Relaxed structures from a DFT study of a Ga vacancy near the interface of SiO2 on the polar faces of GaN

They can include metastable forms and reference structures, such as a clean host or a free molecule. Learned potentials proposed many of the starting structures, and made any amorphous part.

A periodic cell (Ga157H12N150O146Si66, charge +3), relaxed in HSE06:
531
Lattice="11.0371 11.4701 0 -11.9201 11.4701 0 0.483 -0.349 25.1699" pbc="T T T"
N 2.294 8.86 0.449
N -3.03 7.214 0.518
N -9.179 8.863 0.452
N -3.465 18.691 0.521
N -6.89 11.126 0.612
N 4.591 11.129 0.605
N -2.103 4.194 0.713
N 3.222 5.745 0.708
N 0.114 6.485 0.721
N -6.075 8.025 0.7
N 5.41 8.033 0.685
N -2.54 15.668 0.709
N -5.673 16.365 0.745
N 2.78 17.216 0.726
N -0.324 17.965 0.734
N -0.778 9.569 0.833
N 5.8 16.364 0.767
N -1.214 21.046 0.843
N -1.168 1.204 0.918
N 1.005 3.478 0.855
N -3.763 10.361 0.854
N 7.714 10.371 0.862
N -10.034 11.943 0.856
N 1.432 11.931 0.88
N -1.61 12.67 0.914
N -4.725 13.407 0.897
N 6.751 13.411 0.917
N 0.568 14.948 0.864
N -7.814 14.202 0.965
N 3.665 14.207 0.989
Ga -1.231 7.741 1.247
Ga -7.409 9.362 1.221
Ga 4.068 9.366 1.208
Ga -3.47 5.443 1.27
Ga 1.876 7.069 1.255
Ga -4.285 8.557 1.325
Ga 7.194 8.565 1.323
Ga -10.45 10.103 1.317
Ga 1.015 10.091 1.329
Ga -8.205 12.364 1.347
Ga 3.271 12.364 1.343
Ga -3.909 16.917 1.257
Ga 1.441 18.547 1.266
Ga -1.668 19.218 1.257
Ga -2.506 2.444 1.444
Ga 2.76 4.008 1.423
Ga -0.361 4.747 1.363
Ga 4.995 6.219 1.35
Ga -5.165 11.594 1.377
Ga 6.306 11.6 1.386
Ga -2.947 13.912 1.428
Ga 2.32 15.48 1.444
Ga -0.797 16.22 1.36
Ga 4.552 17.687 1.379
Ga 0.561 1.715 1.501
Ga -2.028 10.898 1.489
Ga 9.451 10.907 1.492
Ga 0.115 13.185 1.508
Ga -6.044 14.666 1.509
Ga 5.434 14.669 1.542
N 1.895 7.056 3.237
N -1.233 7.782 3.239
N -7.39 9.324 3.228
N 4.087 9.331 3.212
N -0.336 4.73 3.326
N -3.423 5.501 3.264
N -6.495 6.264 3.323
N 4.984 6.268 3.296
N -4.293 8.542 3.28
N 7.191 8.549 3.289
N -10.456 10.08 3.289
N 1.016 10.076 3.287
N -5.17 11.599 3.342
N -8.246 12.368 3.334
N 3.235 12.371 3.335
N -0.771 16.202 3.325
N -3.86 16.978 3.263
N 1.459 18.527 3.259
N -1.669 19.256 3.265
N 0.58 1.685 3.428
N 2.763 3.987 3.361
N -2.064 10.853 3.416
N 9.418 10.86 3.422
N 6.308 11.605 3.354
N 0.139 13.158 3.43
N -2.97 13.915 3.386
N 8.51 13.914 3.402
N -6.053 14.668 3.426
N 2.325 15.459 3.382
N 5.427 14.67 3.459
Ga 3.212 5.783 3.92
Ga 0.118 6.534 3.884
Ga -2.973 7.267 3.926
Ga -6.065 8.056 3.916
Ga 5.403 8.061 3.893
Ga -9.13 8.825 3.928
Ga 2.345 8.822 3.914
Ga -0.741 9.544 3.933
Ga -6.934 11.087 3.943
Ga 4.54 11.09 3.949
Ga -2.542 15.712 3.939
Ga -5.615 16.474 3.945
Ga 2.776 17.249 3.949
Ga -0.313 17.997 3.888
Ga -3.416 18.742 3.925
Ga -1.177 21.031 3.932
Ga -1.19 1.181 4.027
Ga 0.998 3.483 3.987
Ga -2.108 4.246 3.962
Ga -5.165 5.007 3.981
Ga -3.845 10.32 3.954
Ga 7.637 10.336 3.957
Ga -10.011 11.859 3.96
Ga 1.47 11.852 3.954
Ga -1.635 12.644 4.011
Ga -4.731 13.377 3.991
Ga 6.752 13.382 4.016
Ga -7.838 14.159 3.976
Ga 3.641 14.156 4.002
Ga 0.561 14.951 3.993
N 0.999 3.465 5.929
N -2.109 4.238 5.922
N -5.174 5.007 5.935
N 3.232 5.774 5.867
N 0.131 6.532 5.859
N -2.972 7.276 5.893
N -6.051 8.048 5.897
N 5.416 8.055 5.872
N -9.128 8.831 5.906
N 2.35 8.831 5.876
N -0.731 9.557 5.887
N -3.843 10.321 5.915
N 7.647 10.345 5.929
N -6.928 11.091 5.913
N 4.55 11.095 5.92
N -10.027 11.859 5.929
N 1.459 11.852 5.914
N -4.742 13.387 5.935
N -7.837 14.166 5.932
N 0.562 14.937 5.933
N -2.538 15.707 5.905
N -5.622 16.469 5.902
N 2.79 17.236 5.906
N -0.3 17.988 5.882
N -3.412 18.753 5.942
N -1.169 21.045 5.899
N -1.631 12.632 5.965
N 9.851 12.632 5.988
N 6.745 13.394 5.963
N 3.64 14.167 5.964
Ga 2.764 4.007 6.51
Ga -0.332 4.75 6.495
Ga 4.98 6.274 6.538
Ga 1.909 7.044 6.481
Ga -1.206 7.793 6.514
Ga 7.15 8.585 6.503
Ga 1.015 10.078 6.548
Ga -2.063 10.812 6.517
Ga -5.158 11.596 6.541
Ga -8.258 12.369 6.519
Ga 3.213 12.362 6.544
Ga 0.159 13.139 6.54
Ga -2.977 13.91 6.514
Ga -6.062 14.682 6.525
Ga 5.423 14.692 6.55
Ga 2.315 15.466 6.549
Ga -0.766 16.196 6.515
Ga -3.877 16.939 6.511
Ga 1.479 18.509 6.505
Ga -1.605 19.277 6.47
Ga 0.592 1.682 6.564
Ga -3.422 5.512 6.577
Ga -4.285 8.545 6.551
Ga -7.354 9.316 6.55
Ga 4.102 9.316 6.552
Ga 9.424 10.829 6.558
Ga 6.31 11.611 6.555
Ga 8.512 13.919 6.556
Ga 4.546 17.744 6.565
Ga 0.577 21.559 6.561
N 2.75 4.024 8.449
N -0.339 4.742 8.438
N 1.94 7.048 8.412
N -3.441 5.505 8.547
N 5.006 6.261 8.494
N -1.216 7.8 8.47
N -4.277 8.55 8.523
N 7.184 8.583 8.519
N -7.334 9.317 8.537
N 4.131 9.313 8.516
N 1.016 10.084 8.527
N -2.043 10.802 8.471
N 9.452 10.799 8.542
N -5.144 11.605 8.506
N 6.328 11.605 8.524
N -8.258 12.371 8.478
N 3.209 12.366 8.51
N 0.172 13.135 8.504
N -2.992 13.921 8.454
N 8.511 13.898 8.507
N -6.062 14.696 8.485
N 5.416 14.694 8.51
N 2.281 15.483 8.508
N -0.781 16.177 8.476
N -3.885 16.961 8.546
N 4.544 17.736 8.547
N 1.488 18.515 8.456
N -1.627 19.28 8.478
N 0.609 1.679 8.558
N 0.565 21.558 8.559
Ga -3.41 18.763 8.714
Ga 0.168 6.541 8.975
Ga -1.64 12.624 8.968
Ga -7.865 14.202 9.02
Ga 3.619 14.192 9.041
Ga -0.289 17.974 8.982
Ga 1.003 3.528 9.088
Ga -2.09 4.229 9.105
Ga -9.121 8.818 9.091
Ga 2.342 8.798 9.124
Ga -3.797 10.332 9.139
Ga 7.672 10.354 9.137
Ga -6.914 11.137 9.094
Ga 4.551 11.109 9.099
Ga 9.841 12.62 9.087
Ga -4.752 13.409 9.098
Ga 6.734 13.411 9.125
Ga -2.542 15.673 9.097
Ga 3.23 5.785 9.15
Ga -2.957 7.281 9.178
Ga -6.003 8.02 9.188
Ga 5.439 8.005 9.23
Ga -0.728 9.539 9.175
Ga 1.461 11.848 9.188
Ga -9.98 11.864 9.159
Ga 0.543 14.911 9.167
Ga -5.674 16.451 9.209
Ga 5.838 16.455 9.226
Ga 2.783 17.232 9.174
Ga -1.166 21.006 9.26
N 0.229 6.553 10.843
N -1.661 12.621 10.847
N -0.214 17.949 10.846
N -7.944 14.22 10.906
N 3.554 14.225 10.937
N -2.097 4.215 11.04
O 7.792 10.58 11.019
N 9.887 12.614 11.036
N 0.943 3.545 11.094
N 3.24 5.762 11.072
N 5.422 7.987 11.132
N 2.367 8.818 11.072
N -9.074 8.857 11.061
N -3.731 10.365 11.092
N 4.561 11.124 11.105
N -6.93 11.161 11.085
N -4.786 13.422 11.059
N 6.712 13.412 11.08
N -2.561 15.645 11.063
N -2.962 7.271 11.158
N -5.984 8.042 11.22
N -0.69 9.486 11.22
N 0.454 14.88 11.205
N -5.733 16.39 11.248
N 5.786 16.427 11.248
N 2.789 17.234 11.165
N -9.955 11.916 11.258
N 1.486 11.857 11.255
N -1.109 20.95 11.332
Ga 0.581 1.74 11.402
Ga 4.166 9.278 11.433
Ga -7.301 9.357 11.446
Ga -0.369 4.891 11.572
Ga -1.931 10.884 11.645
Ga 3.291 12.479 11.62
Ga -2.966 13.779 11.612
Ga 8.515 13.909 11.648
Ga -0.812 16.283 11.573
Ga 1.504 18.531 11.59
Ga 1.912 7.012 11.748
Ga -1.125 7.61 11.651
Ga -5.108 11.616 11.676
Ga 6.344 11.623 11.687
Ga -8.145 12.526 11.724
Ga 0.001 13.014 11.699
Ga -6.241 14.536 11.689
Ga 5.303 14.591 11.681
Ga 2.745 4.037 11.756
Ga -3.437 5.453 11.755
Ga 9.504 10.874 11.832
Ga 2.271 15.427 11.799
Ga 4.91 6.345 11.936
Ga -4.188 8.617 11.869
Ga 1.091 10.012 11.893
Ga -10.324 10.119 11.908
Ga -4.019 16.448 11.925
Ga 4.517 17.741 11.981
Ga -0.915 19.164 12.135
O -0.848 6.069 13.039
N 8.295 8.243 13.024
H 0.623 19.076 12.989
O -0.923 11.84 13.144
O -1.256 17.478 13.085
O -7.049 13.53 13.189
O 4.498 13.544 13.182
H 2.689 3.879 13.278
H 1.717 6.911 13.265
H 2.283 15.338 13.332
O 6.347 11.191 13.425
O -5.259 11.342 13.422
O -2.915 13.513 13.401
O 8.494 13.66 13.419
O -3.284 5.325 13.543
N 7.415 8.461 13.625
O 9.628 11.237 13.597
O -3.688 16.834 13.597
O -4.093 8.96 13.655
O 1.365 9.692 13.657
O -9.975 9.896 13.663
O 4.823 6.398 13.776
O 4.322 17.851 13.798
Si -1.871 5.62 14.237
Si -2.061 12.415 14.221
Si -2.256 17.03 14.308
Si -4.387 10.384 14.373
Si 9.108 12.548 14.392
O -2.945 11.132 14.664
Si 4.534 13.949 14.746
Si -6.966 13.9 14.804
O 2.521 19.422 14.823
O 3.232 8.151 14.899
O -5.808 15.059 14.889
O 5.645 15.104 14.883
O -1.33 4.324 15.003
Si 2.246 9.432 14.952
Si -9.111 9.466 14.95
O -7.853 10.484 14.994
Si 6.493 11.482 14.953
O -1.721 15.696 14.988
Si 3.965 6.709 15.108
O 3.259 10.739 15.079
Si 3.438 18.109 15.126
O -1.89 6.881 15.25
O -0.781 1.751 15.308
O 2.829 5.55 15.305
O -8.392 14.455 15.299
O 2.408 16.84 15.31
O -2.249 18.278 15.323
O 7.882 12.086 15.388
O 3.126 14.269 15.434
O 5.127 12.533 15.508
O -1.326 13.128 15.465
O 1.004 3.583 15.688
O -5.311 10.288 15.706
O -6.565 12.642 15.712
O 0.577 14.889 15.732
Si -0.552 3.246 15.91
Si 2.516 4.088 15.922
O 5.818 10.322 15.864
O -4.139 5.877 16.007
Si -6.71 11.05 15.997
Si -1 14.628 15.977
Si 2.08 15.415 15.995
O -4.473 17.239 16.044
Si 4.394 11.054 16.144
Si -5.12 15.731 16.203
Si 6.338 15.827 16.176
O 1.426 9.393 16.319
O 1.056 21.035 16.288
Si -2.977 6.964 16.431
O -6.768 6.807 16.544
O 4.828 6.794 16.523
Si -3.362 18.355 16.501
O -3.33 8.526 16.679
O 8.189 8.453 16.686
O 7.444 14.798 16.712
O -4.012 14.708 16.761
O -1.029 9.867 16.909
O -1.457 21.311 16.862
O -6.293 15.912 17.298
O 5.141 15.94 17.259
O -1.135 3.284 17.439
O 2.672 4.163 17.5
Si -2.509 9.643 17.532
Si 9.01 9.584 17.535
O -7.19 10.79 17.51
O -1.562 14.782 17.497
Si 0.027 21.064 17.511
Si 0.429 9.547 17.56
O 3.927 11.044 17.638
O 2.211 15.536 17.57
O 8.062 10.873 17.722
O -3.403 10.974 17.727
Si 5.291 5.938 17.85
O -2.381 6.444 17.838
Si 4.801 17.42 17.855
O -2.754 17.891 17.913
Si -2.657 3.18 18.039
Si -3.086 14.635 18.101
O 0.076 19.642 18.3
O 0.457 8.151 18.386
O -10.604 10.806 18.515
O 0.905 10.775 18.526
O -4.882 6.403 18.669
O 6.64 6.414 18.665
O 8.093 13.25 18.777
Si 2.777 4.878 18.925
O 4.091 5.839 18.917
O -3.317 13.266 18.895
O 3.613 17.281 18.931
O -2.167 9.164 19.041
Si -7.035 11.286 19.047
Si 7.554 11.746 19
Si 2.291 16.339 18.96
O -3.102 4.341 19.087
Si -3.342 5.95 19.051
O 9.387 9.164 19.05
O 5.957 11.684 19.102
Si -3.918 11.776 19.055
O -3.549 15.807 19.127
Si -3.765 17.413 19.099
O 1.485 5.8 19.22
Si 4.39 11.364 19.185
O -5.506 11.766 19.202
O 0.999 17.281 19.172
O -7.943 12.609 19.274
O 3.623 12.737 19.508
Si 0.98 7.273 19.645
Si 0.538 18.775 19.593
O 2.929 3.647 19.934
O -7.453 10.035 20.011
O 2.404 15.17 20.046
O 4.005 10.059 20.067
Si -10.736 11.336 20.052
Si 0.728 11.325 20.054
O 1.822 19.507 20.236
O 1.64 1.402 20.272
O 2.253 8.045 20.274
O 1.175 12.868 20.274
Si -8.796 13.561 20.28
O -2.876 6.607 20.439
Si -2.067 10.074 20.384
Si 9.432 10.1 20.385
O -3.348 11.049 20.39
O 8.14 11.068 20.351
Si 2.617 13.624 20.423
O -0.808 11.082 20.455
O 10.686 11.105 20.482
O -3.321 18.087 20.482
O -0.695 18.609 20.649
O -0.243 7.067 20.701
Si -8.616 9.368 20.937
Si 2.833 9.374 20.981
O -9.808 10.455 21.027
O 1.652 10.47 21.06
Si -1.715 7.329 21.31
Si -2.148 18.838 21.315
O -1.973 8.92 21.491
O -2.44 20.422 21.503
O -7.971 13.653 21.662
O 3.357 13.722 21.849
O -6.569 11.52 22.342
O 4.916 11.584 22.319
O -8.244 8.93 22.46
O 3.222 8.956 22.501
O -1.852 6.73 22.828
Si -7.096 12.953 22.805
O -2.259 18.237 22.838
Si 4.346 12.974 22.868
O -5.754 8.965 23.421
O 5.719 8.978 23.399
O 4.939 4.511 23.485
O 1.123 7.636 23.527
O 4.5 16.006 23.491
O 0.691 19.118 23.528
O -1.706 2.233 23.634
O -0.421 4.588 23.554
O 2.339 5.046 23.556
O -5.894 13.727 23.575
O -2.129 13.712 23.627
O 5.548 13.741 23.638
O -3.551 15.898 23.647
O -0.857 16.075 23.555
O 1.892 16.513 23.577
O 1.117 1.183 23.747
O -3.12 4.417 23.657
O -4.519 6.569 23.672
O 6.973 6.579 23.657
O 4.273 6.933 23.81
O -3.162 8.638 23.838
Si 2.272 8.697 23.81
Ga -5.877 10.705 23.779
O -1.573 10.659 23.842
Ga 5.595 10.722 23.755
O -4.135 11.226 23.828
O 7.34 11.231 23.822
O 0.691 12.659 23.758
O 3.81 18.413 23.83
Si 1.86 20.17 23.785
Ga 0.769 5.884 23.927
O 8.305 8.645 23.852
O -9.821 10.199 23.885
O 1.6 10.185 23.907
O 9.903 10.657 23.855
Ga 0.331 17.372 23.935
Si -3.396 18.531 23.949
Si -2.966 7.051 23.95
O 3.278 12.422 24.022
O -8.225 12.508 23.952
Ga -5.314 15.485 23.953
Ga 6.157 15.501 23.985
Ga -0.627 0.899 24.109
Si -1.692 3.771 24.057
Si 3.785 5.399 24.078
Si -5.754 7.568 24.1
Si 5.736 7.579 24.081
Ga -1.061 12.368 24.105
Si -2.124 15.249 24.051
Si 3.338 16.872 24.096
Si -3.036 10.17 24.255
Si 8.436 10.178 24.262
Si -9.607 11.749 24.264
Si 1.856 11.726 24.296
H 1.492 3.069 25.003
H -0.344 9.346 24.989
H -4.268 13.02 25.042
H 1.064 14.541 25.012
H -0.786 20.816 24.997
H 7.204 13.036 25.062
H -7.25 13.865 25.12
H 4.257 13.887 25.147
